First-principles data

Task: estimate the GW (G₀W₀@r2SCAN) result for a Se dopant on a Te site (Se_Te) in tetragonal strontium silver telluride SrAg2Te2 (I4/mmm) (substitution level 1/18).
Answer: calculated widest gap near the Fermi level 1.041 eV and calculated gap between filled and empty levels 1.041 eV

Q: What does PBEsol give for a (101) slab of tetragonal CoSn2 (cobalt distannide) (I4/mcm) (10.2 Å slab)?
A: The surface energy is 0.9 J/m2.

Q: What does r2SCAN give for an In dopant on a Si site (In_Si) in trigonal cobalt aluminum silicide CoAl6Si2 (P31m) (substitution level 1/12) (remark: doubtful)?
A: The substitution energy is 0.8 eV.

Task: estimate the HSE06 result for the (100) tetragonal BeZnGe2As4 surface (I-4) (13.8 Å slab).
Answer: electron affinity 4.1 eV

Task: estimate the r2SCAN result for a Mn dopant on a Cu site (Mn_Cu) in stannite-type copper cadmium tin selenide (dopant: Mn, 10%).
Answer: lattice constant a 5.879 Å, lattice constant c 11.55 Å, mean distance from the doped site to its 4 nearest neighbours 2.535 Å and change in volume per atom 1.617 %

Q: What does r2SCAN give for a Pt dopant on a Pd site (Pt_Pd) in tetragonal Y2RhPd intermetallic (P4/mmm) (substitution level 1/8)?
A: The lattice constant a is 3.443 Å, the lattice constant c is 6.968 Å, the mean distance from the doped site to its 8 nearest neighbours is 3.008 Å and the change in volume per atom is -0.121 %.

Task: estimate the HSE06 result for a (101)-oriented film of TaCu intermetallic (thickness ≈ 10 Å, indexed as {221} in the underlying cubic cell, Ag substituted for the outermost Cu).
Answer: work function 4.5 eV

Task: estimate the PBEsol result for a neutral Co vacancy (V_Co) in tetragonal gadolinium cobalt silicide GdCo2Si2 (I4/mmm) (simulation box of 40 atoms).
Answer: mean outward shift of the defect site's first shell of neighbours -0.210 Å and largest shift of a host atom 0.223 Å

Q: What does SOGGA give for a Ta dopant on a Nb site (Ta_Nb) (site 3 of 3) in tetragonal Nb7Au intermetallic (P4/mmm) (substitution level 1/28)?
A: The substitution energy is 0.0 eV.

Q: What does r2SCAN give for a (110) slab of cubic MgZrCo2 intermetallic (Fm-3m) (8.6 Å slab)?
A: The mean distance to the nearest neighbour is 2.541 Å, the distance between the film's outermost nuclei is 6.981 Å and the shortest distance between two atoms is 2.479 Å.

Task: estimate the r2SCAN result for a Si dopant on a Bi site (Si_Bi) in orthorhombic K2AuBi intermetallic (Cmcm) (substitution level 1/8).
Answer: substitution energy 1.4 eV

Task: estimate the vdW-DF2 result for hexagonal zirconium antimonide Zr5Sb4 (P6_3/mcm).
Answer: density of states within about 0.4 eV of the Fermi level 0.614 states/eV per atom